Within r²SCAN+rVV10, the removal of one surface atom as Cu(g) on N-covered Cu(100) at a coverage of 11.8 N atoms/nm², starting from the clean surface (surface unit cell of 1.01 nm²) (remark: not checked against measurements; an upper bound; the slab may be too thin) is found to have a ΔE_removal at the most favorable site found, with any ligands drawn from the surface of 4.47 eV.
Within rev-vdW-DF2//r²SCAN+rVV10, the removal of one surface atom as InF3(g) on initially bare bixbyite In2O3(111), after replacing 5.1 O per nm² by 2 F each (1.78 nm² cell) (remark: not checked against measurements; a rebuilt layer, which a real surface needn't reach; an upper bound) is found to have a ΔE_removal at the most favorable site found, with any ligands drawn from the surface of 4.72 eV.
The removal of one surface atom as GeI(g) on Si₀.₅Ge₀.₅(100)-(2×1), one H on each dimer atom, with 4.9 H nm⁻² subsequently substituted by I (surface unit cell of 1.23 nm²) was studied in RPBE//r²SCAN+rVV10 (remark: not checked against measurements; an upper bound; one random arrangement of the alloy), where its ΔE_removal at the most favorable site found, with any ligands drawn from the surface equals 3.24 eV.
Within RPBE//r²SCAN+rVV10, the removal of one surface atom as AlF3(g) on F-covered Al(111) at a coverage of 10.9 F atoms/nm², starting from the clean surface (surface unit cell of 0.83 nm²) (remark: not checked against measurements; a rebuilt layer, which a real surface needn't reach; an upper bound) is found to have a ΔE_removal at the most favorable site found, with any ligands drawn from the surface of 0.99 eV.
The removal of one surface atom as SiCl(g) on mixed H/Cl-terminated Si(100)-(2×1), made from the one-H-per-dimer-atom surface by replacing 5.1 H per nm² with Cl (surface unit cell of 1.18 nm²) was studied in rev-vdW-DF2//r²SCAN+rVV10 (remark: not checked against measurements; an upper bound), where its ΔE_removal at the most favorable site found, with any ligands drawn from the surface equals 5.70 eV.
Within rev-vdW-DF2//r²SCAN+rVV10, the removal of one surface atom as NH3(g) on initially clean AlN(101̄0) with 3.2 adsorbed HCl molecules per nm² (surface unit cell of 0.93 nm²) (remark: not checked against measurements; an upper bound) is found to have a ΔE_removal at the most favorable site found, with any ligands drawn from the surface of 5.67 eV.
The removal of one surface atom as YF3(g) on hydroxylated bixbyite Y2O3(111), with 3.1 bridging OH per nm², after adsorbing 3.1 HF per nm² (1.94 nm² cell) was studied in r²SCAN+rVV10 (remark: not checked against measurements; a rebuilt layer, which a real surface needn't reach; an upper bound), where its ΔE_removal at the most favorable site found, with any ligands drawn from the surface equals 7.48 eV.
Within rev-vdW-DF2//r²SCAN+rVV10, the removal of one surface atom as Au(g) on Br-covered Au(100) at a coverage of 0.7 Br atoms/nm², starting from the clean surface (surface unit cell of 1.34 nm²) (remark: not checked against measurements; an upper bound) is found to have a ΔE_removal at the most favorable site found, with any ligands drawn from the surface of 3.67 eV.
Within r²SCAN+rVV10, the removal of one surface atom as Ta(g) on initially bare cubic TaN(100), after replacing 7.8 N per nm² by O (surface unit cell of 0.77 nm²) (remark: not checked against measurements; a rebuilt layer, which a real surface needn't reach; an upper bound; the starting surface has a lower form) is found to have a ΔE_removal at the most favorable site found, with any ligands drawn from the surface of 12.28 eV.
The removal of one surface atom as H2O(g) on initially bare amorphous Al₂O₃ surface at an adsorbed HF coverage of 2.7 nm⁻² (surface unit cell of 1.11 nm²) was studied in r²SCAN+rVV10 (remark: not checked against measurements; a rebuilt layer, which a real surface needn't reach; an upper bound; one patch of a glass that a learned potential made), where its ΔE_removal at the most favorable site found, with any ligands drawn from the surface equals 3.30 eV.
The removal of one surface atom as CF4(g) on 4H-SiC(0001), with one H on each top Si atom, after adsorbing 6.1 HF per nm² (0.98 nm² cell) was studied in RPBE//r²SCAN+rVV10 (remark: not checked against measurements; a rebuilt layer, which a real surface needn't reach; an upper bound; on the hexagonally stacked one of this polytype's two terraces), where its ΔE_removal at the most favorable site found, with any ligands drawn from the surface equals 8.87 eV.
Within r²SCAN+rVV10, the removal of one surface atom as RuF5(g) on F-covered Ru(0001) at a coverage of 15.9 F atoms/nm², starting from the clean surface (surface unit cell of 0.76 nm²) (remark: not checked against measurements; an upper bound) is found to have a ΔE_removal at the most favorable site found, with any ligands drawn from the surface of 4.14 eV.
Within r²SCAN+rVV10, the removal of one surface atom as InCl3(g) on Cl/InP(110) with 5.4 Cl atoms nm⁻² adsorbed on the originally clean surface (surface unit cell of 1.47 nm²) (remark: not checked against measurements; a rebuilt layer, which a real surface needn't reach; an upper bound) is found to have a ΔE_removal at the most favorable site found, with any ligands drawn from the surface of 3.16 eV.
Within rev-vdW-DF2//r²SCAN+rVV10, the removal of one surface atom as TiF(g) on initially bare TiN(100), after adsorbing 2.8 F per nm² (0.71 nm² cell) (remark: not checked against measurements; an upper bound) is found to have a ΔE_removal at the most favorable site found, with any ligands drawn from the surface of 7.94 eV.
The removal of one surface atom as ZnCl2(g) on initially bare amorphous InGaZnO₄ surface at an adsorbed HCl coverage of 12.0 nm⁻² (surface unit cell of 1.16 nm²) was studied in r²SCAN+rVV10 (remark: not checked against measurements; a rebuilt layer, which a real surface needn't reach; an upper bound; one patch of a glass that a learned potential made), where its ΔE_removal at the most favorable site found, with any ligands drawn from the surface equals 1.89 eV.
The removal of one surface atom as TiBr4(g) on Br-substituted anatase TiO₂(101), with 5.2 O/nm² of the initially bare surface replaced by 2 Br per O (surface unit cell of 1.16 nm²) was studied in r²SCAN+rVV10 (remark: not checked against measurements; a rebuilt layer, which a real surface needn't reach; an upper bound), where its ΔE_removal at the most favorable site found, with any ligands drawn from the surface equals 4.12 eV.